Simulation summary

Compound & Space group & Case & Theory & Remark & Result \\
\hline
WC & P-6m2 & interstitial O, most stable site, O next to 3 W and 6 C, O taken from H2O with release of H2 & r2SCAN+rVV10 on rescaled r2SCAN geometries & not checked against measurements & solution energy E_sol excluding zero-point energy 4.41 eV; heat of solution with the ZPE correction calculated in r2SCAN 4.24 eV \\
pristine Cu(100) surface & - & reaction MoO2Cl2 → MoO2Cl* + Cl* (dissociative adsorption), surface cell area 1.01 nm² & transition-state theory on rev-vdW-DF2//r2SCAN+rVV10 & r2SCAN+rVV10 missed its lab check on barriers & common logarithm of the rate constant in s⁻¹ for the adsorbed reactant to cross the barrier at 100 °C 11.3; common logarithm of the rate constant in s⁻¹ for the adsorbed reactant to cross the barrier at 200 °C 11.6; common logarithm of the rate constant in s⁻¹ for the adsorbed reactant to cross the barrier at 300 °C 11.7; common logarithm of the rate constant in s⁻¹ for the adsorbed reactant to cross the barrier at 400 °C 11.9 \\
reaction AlH(N(CH3)3)* → AlH* + N(CH3)3* on Al-terminated θ-CuAl2(001) & - & - & optB88-vdW//rev-vdW-DF2 & the same calculation in rev-vdW-DF2 missed its lab check & ETS − EIS, with the adsorbed reactant as initial state 0.52 eV \\
InPtSr & Pnma & geometry optimized at the r²SCAN level, axis convention b < a < c & PBEsol + Boltzmann transport with a constant mean free path & the same calculation in r2SCAN missed its lab check; so anisotropic that a polycrystal's value can lie far from the mean & ordinary Hall effect (OHE) coefficient in a weak a-axis magnetic field at 295 K (negative for electrons) 3.64 ×10⁻¹⁰ m³/C; weak-field ordinary Hall coefficient at 295 K with the magnetic field along the b axis -4.28 ×10⁻¹⁰ m³/C; low-field ordinary RH (295 K, H ∥ c) 2.31 ×10⁻¹⁰ m³/C; low-field ordinary Hall constant at 295 K, averaged over field directions (positive if hole-like) 0.556 ×10⁻¹⁰ m³/C \\
Rh(CO)₂(a) → Rh(CO)(a) + CO(a) on the rhodium (111) surface & - & - & r2SCAN+rVV10//rev-vdW-DF2 & this method puts whole depositions too far uphill; the slab's lower magnetic state isn't used & energy change of the surface reaction, each species adsorbed on its own 0.25 eV \\
HfZrO4 & Pc & La on Hf's site, polar orthorhombic phase, Hf and Zr in alternate (001) planes, charge -1 & r²SCAN & such values missed their lab check & initial-state O 1s core-level binding energy shift relative to the pristine crystal for an atom 2.2 Å from the defect center -0.42 eV; initial-state O 1s core-level binding energy shift relative to the pristine crystal for an atom 2.3 Å from the defect center -0.34 eV; initial-state O 1s core-level binding-energy shift relative to the perfect crystal, averaged over 2 atoms 2.4 Å from the defect center (3rd highest value among 3 site types at that distance) -0.41 eV; initial-state O 1s core-level shift (ΔBE) from pristine bulk for one atom in the shell 2.4 Å from the defect center, ranked 2nd of the shell's 3 site classes by decreasing value -0.33 eV; initial-state O 1s BE shift vs. pristine bulk (one atom at 2.4 Å from the defect center, highest-valued of 3 distinct environments there) -0.24 eV; initial-state O 1s core-level binding energy shift relative to the pristine crystal for an atom 2.5 Å from the defect center -0.36 eV \\
O-site F dopant in a-In₂O₃ & - & fourfold oxygen site, In–O bonds of 2.15, 2.17, 2.20 and 2.33 Å before substitution, εF at the CBM, ½F₂ and ½O₂ as references & HSE06 & a learned potential made the glass; not checked against measurements; one site in one model & charged-state formation energy (q = +1) -1.15 eV \\
H₂ on the (110) surface of molybdenum precovered with 8.0 hydrogen atoms per nm² & - & 1.12 nm² surface supercell & rev-vdW-DF2 & this method missed its lab check on clean surfaces; it may split as it lands & Ead (negative = bound) -0.31 eV; E_ads − E_ads(clean surface), positive if weaker 0.09 eV \\